Simulation summary

- Ti2PbO6 (space group Pbcn), neutral O vacancy (V_O), O-rich regime: HSE06 hybrid DFT E_f 1.28 eV
- Sc2CoIn (space group P4/mmm): r2SCAN meta-GGA equilibrium crystal shape (ECS) elongation 1, flatness of the equilibrium crystal shape 1.11, fraction of the Wulff shape covered by the predominant {hkl} family 41 %, surface energy weighted by Wulff facet area fractions 1.42 J/m², formation energy at a particle size of 5 nm -0.252 eV per atom, particle sphericity from the Wulff construction 0.95
- ordered Hf0.5Zr0.5Ge2 (space group Amm2): r2SCAN meta-GGA total magnetic moment per atom 0.00 μ_B/atom
- Al2CaC2 (space group P-3m1): HSE06 hybrid DFT calculated Eg (direct) 2.77 eV
- Sc4Y2O9 (space group P-3c1): r2SCAN meta-GGA volume 12.6 Å3/atom
- Pd5Se4 (space group I4/m), (110) surface plane, slab: large: r2SCAN meta-GGA r²SCAN ΔE_ads(O) 1.97 eV, OH adsorption energy using the regularized-restored SCAN (r²SCAN) functional 1.20 eV, r²SCAN adsorption energy difference ΔE_O − ΔE_OH 0.77 eV
- Al2Ni4Li3 (space group P-3m1): r2SCAN meta-GGA formation enthalpy -0.27 eV per atom
- ordered Zr0.5Ti0.5Si (space group Pmn21), ion: Si, by: vacancy, directions: 1: a learned potential (on structures that it relaxed and DFT didn't) activation energy for silicon migration by the vacancy mechanism along the most favourable path, from a machine-learned interatomic potential 0.78 eV
- Pd12Mo (space group Im-3), interstitial He atom (He_i): r2SCAN meta-GGA (remark: with a doubt in its output) binding energy for single-He insertion -2.51 eV
- rock-salt tin monoarsenide (space group Fm-3m): r2SCAN meta-GGA ρ_calc 6.76 g/cm^3, energy above the convex hull of competing phases 26 meV/atom, E_coh 3.09 eV per atom, total DOS at the Fermi energy 0.31 per eV per atom
- Ti2Tl2O7 (space group Fd-3m): r2SCAN meta-GGA bulk modulus B 181 GPa
- orthorhombic elemental uranium: r2SCAN meta-GGA ρ_calc 20.17 g/cm^3, energy above the convex hull of competing phases 0 meV/atom, E_coh 5.46 eV per atom, total DOS at the Fermi energy 1.90 per eV per atom [measured: density = 18.95 g/cm³ (uranium-238), cohesive energy = 535.6 kJ/mol (atomisation enthalpy at 298 K)]